First-principles data

Crystal; Method; Remark; Result
non-crystalline Al0.63Hf0.15Zr0.15Y0.07OxNy (N/(N+O) = 0.4); r2SCAN+rVV10; a learned potential made the glass; "specific heat capacity in the harmonic approximation at 500 K 0.597 kJ/(kg K); specific heat capacity in the harmonic approximation at 600 K 0.624 kJ/(kg K)"
non-crystalline SiO2-Al2O3-TiO2-B2O3 (13.5 mol% TiO2, 7.9 mol% Al2O3 and 4.5 mol% B2O3, balance SiO2); r2SCAN+rVV10; a learned potential made the glass; material density 2.48 g/cm³
non-crystalline SiO2-ZnO (35 mol% ZnO, balance SiO2); r2SCAN+rVV10; a learned potential made the glass; material density 3.03 g/cm³
amorphous As7Se60S33; r2SCAN+rVV10; "a learned potential made the glass; this method failed its lab check; its conductivities tend to be low"; "thermal conductivity at 300 K from Allen-Feldman theory 0.121 W m⁻¹ K⁻¹; thermal diffusivity D at T = 300 K 0.0950 mm²/s"
non-crystalline Zr0.77Al0.12Ti0.11O1.94; r2SCAN+rVV10; a learned potential made the glass; "glass-limit thermal conductivity at 300 K from Cahill's formula 1.1 W m⁻¹ K⁻¹; high-temperature minimum thermal conductivity (Cahill model) 1.3 W m⁻¹ K⁻¹; longitudinal sound velocity 6.24 km/s; transverse sound speed c_T 3.22 km/s"
amorphous Cu58Si28P14; DFT-r2SCAN; "a learned potential made the glass; not converged"; absolute Seebeck coefficient at 300 K 0.9 μV K⁻¹
amorphous Hf87Si13 oxynitride with 31% N; r2SCAN+rVV10; a learned potential made the glass; "high-frequency relative permittivity (ε_∞) 5.13; relative permittivity ε_r (static) 22.3"
non-crystalline MgO/P2O5-doped SiO2 (15.1 mol% MgO and 8.1 mol% P2O5); r2SCAN+rVV10; "a learned potential made the glass; this method failed its lab check; its conductivities tend to be low"; "100 K thermal conductivity by the Allen-Feldman (AF) method 0.458 W m⁻¹ K⁻¹; 150 K thermal conductivity by the Allen-Feldman (AF) method 0.634 W m⁻¹ K⁻¹; 200 K thermal conductivity by the Allen-Feldman (AF) method 0.756 W m⁻¹ K⁻¹; 250 K thermal conductivity by the Allen-Feldman (AF) method 0.844 W m⁻¹ K⁻¹; 400 K thermal conductivity by the Allen-Feldman (AF) method 1.00 W m⁻¹ K⁻¹; 500 K thermal conductivity by the Allen-Feldman (AF) method 1.06 W m⁻¹ K⁻¹"